Simulation summary

Task: estimate the r2SCAN+rVV10 result for wurtzite AlN co-doped with Mg (8.33% of cation sites) and Hf (8.33% of cation sites) ((0001) thin film under +3% biaxial strain, one quasirandom Al40Mg4Hf4N48 supercell).
Answer: N effective coordination number 3.9 and mean N bond length 1.940 angstrom

Q: What does r2SCAN+rVV10 give for NaCl-type Al0.75Sc0.25N with Ge on 12.5% of cation sites, compensated by 4.17% cation-site vacancies (fully relaxed, single Al28Sc12Ge6N48 SQS)?
A: The N effective coordination number is 5.5 and the mean N bond length is 2.069 angstrom.

Q: What does r2SCAN+rVV10 give for rock salt AlN with Sr on 4.17% of the cation sites and Sn on 4.17% of the cation sites (stress-free, one quasi-random Al44Sr2Sn2N48 cell)?
A: The N effective coordination number is 5.7 and the mean N bond length is 2.043 angstrom.

Q: What does r2SCAN+rVV10 give for NaCl-type Al0.67Sc0.33N with Ti on 12.5% of cation sites, compensated by 4.17% cation-site vacancies (fully relaxed, single Al24Sc16Ti6N48 SQS)?
A: The N effective coordination number is 5.5 and the mean N bond length is 2.096 angstrom.

Task: estimate the r2SCAN+rVV10 result for GaN with dual cation substitution by Zn (8.33%) and Hf (8.33%) in the layered-hexagonal (h-BN-type) phase, layers held planar (fully relaxed, single Ga40Zn4Hf4N48 SQS).
Answer: N effective coordination number 3.6 and mean N bond length 1.963 angstrom

Task: estimate the r2SCAN+rVV10 result for Zn-substituted wurtzite Al0.75Sc0.25N, 18.8% on cation sites, with 6.25% of N sites vacant to compensate (fully relaxed, single Al27Sc12Zn9N45 SQS).
Answer: N effective coordination number 3.8 and mean N bond length 1.938 angstrom

Q: What does r2SCAN+rVV10 give for w-Al0.75Sc0.25N:Y with Y at 8.33% of cation sites ((0001) thin film under -2% biaxial strain, one quasirandom Al32Sc12Y4N48 supercell)?
A: The N effective coordination number is 3.7 and the mean N bond length is 1.936 angstrom.

Task: estimate the r2SCAN+rVV10 result for w-Al0.75Sc0.25N:Ga with Ga at 16.7% of cation sites ((0001) thin film under +3% biaxial strain, one quasirandom Al28Sc12Ga8N48 supercell).
Answer: N effective coordination number 3.8 and mean N bond length 1.964 angstrom

Q: What does r2SCAN+rVV10 give for sphalerite-structure AlN:(Ca,Zr) with 4.17 at.% Ca and 4.17 at.% Zr relative to all cations (fully relaxed, single Al44Ca2Zr2N48 SQS)?
A: The N effective coordination number is 3.9 and the mean N bond length is 1.905 angstrom.

Task: estimate the r2SCAN+rVV10 result for wurtzite AlN co-doped with Zn (12.5% of cation sites) and W (4.17% of cation sites) (fully relaxed, single Al40Zn6W2N48 SQS).
Answer: N effective coordination number 3.9 and mean N bond length 1.899 angstrom

Task: estimate the r2SCAN+rVV10 result for wurtzite GaN with Zn on 16.7% of the cation sites and Zr on 16.7% of the cation sites ((0001) film at -2% biaxial strain, one quasi-random Ga32Zn8Zr8N48 cell).
Answer: N effective coordination number 3.9 and mean N bond length 1.966 angstrom

Q: What does r2SCAN+rVV10 give for GaN with dual cation substitution by Zn (16.7%) and Ta (8.33%) in the layered-hexagonal (h-BN-type) phase, layers held planar (fully relaxed, single Ga36Zn8Ta4N48 SQS)?
A: The N effective coordination number is 3.7 and the mean N bond length is 1.970 angstrom.

Task: estimate the r2SCAN+rVV10 result for gadolinium-doped Al0.67Sc0.33N, hexagonal BN-like polymorph with planarity enforced, 4.17% cation-site doping (fully relaxed, single Al30Sc16Gd2N48 SQS).
Answer: N effective coordination number 4.4 and mean N bond length 2.026 angstrom

Task: estimate the r2SCAN+rVV10 result for indium-doped Ga0.75Sc0.25N, hexagonal BN-like polymorph with planarity enforced, 2.08% cation-site doping (fully relaxed, single Ga35Sc12InN48 SQS).
Answer: N effective coordination number 4.0 and mean N bond length 2.019 angstrom

Q: What does r2SCAN+rVV10 give for (Mg, Ta)-codoped AlN in the rocksalt structure (8.33% and 4.17% of cation sites, respectively) (fully relaxed, single Al42Mg4Ta2N48 SQS)?
A: The N effective coordination number is 5.9 and the mean N bond length is 2.035 angstrom.

Q: What does r2SCAN+rVV10 give for yttrium-doped Ga0.75Sc0.25N, hexagonal BN-like polymorph with planarity enforced, 4.17% cation-site doping (fully relaxed, single Ga34Sc12Y2N48 SQS)?
A: The N effective coordination number is 4.0 and the mean N bond length is 2.028 angstrom.

Task: estimate the r2SCAN+rVV10 result for wurtzite AlN co-doped with Zn (33.3% of cation sites) and V (16.7% of cation sites) (fully relaxed, single Al24Zn16V8N48 SQS).
Answer: N effective coordination number 3.7 and mean N bond length 1.900 angstrom

Task: estimate the r2SCAN+rVV10 result for zincblende Al0.67Sc0.33N containing substitutional Ti (2.08 at.%, cation basis) and C (2.08 at.%, anion basis) (fully relaxed, single Al31Sc16TiCN47 SQS).
Answer: N effective coordination number 3.8, mean N bond length 1.952 angstrom, C effective coordination number 4.0 and mean C bond length 1.987 angstrom

Q: What does r2SCAN+rVV10 give for wurtzite AlN co-doped with Zn (8.33% of cation sites) and Si (8.33% of cation sites) ((0001) thin film under 0% biaxial strain, one quasirandom Al40Zn4Si4N48 supercell)?
A: The N effective coordination number is 3.9 and the mean N bond length is 1.878 angstrom.

Task: estimate the r2SCAN+rVV10 result for GaN with dual cation substitution by Mg (25%) and Ti (25%) in the layered-hexagonal (h-BN-type) phase, layers held planar (fully relaxed, single Ga24Mg12Ti12N48 SQS).
Answer: N effective coordination number 4.3 and mean N bond length 2.013 angstrom

Q: What does r2SCAN+rVV10 give for rock salt GaN with Mg on 8.33% of the cation sites and Ti on 8.33% of the cation sites (stress-free, one quasi-random Ga40Mg4Ti4N48 cell)?
A: The N effective coordination number is 5.9 and the mean N bond length is 2.108 angstrom.

Q: What does r2SCAN+rVV10 give for sphalerite-structure AlN:(Mg,Zr) with 25 at.% Mg and 25 at.% Zr relative to all cations (fully relaxed, single Al24Mg12Zr12N48 SQS)?
A: The N effective coordination number is 3.8 and the mean N bond length is 1.977 angstrom.

Task: estimate the r2SCAN+rVV10 result for wurtzite GaN with Zn on 16.7% of the cation sites and Ti on 16.7% of the cation sites (stress-free, one quasi-random Ga32Zn8Ti8N48 cell).
Answer: N effective coordination number 3.9 and mean N bond length 1.952 angstrom

Q: What does r2SCAN+rVV10 give for wurtzite AlN co-doped with Mg (16.7% of cation sites) and Zr (16.7% of cation sites) ((0001) thin film under 0% biaxial strain, one quasirandom Al32Mg8Zr8N48 supercell)?
A: The N effective coordination number is 3.8 and the mean N bond length is 1.943 angstrom.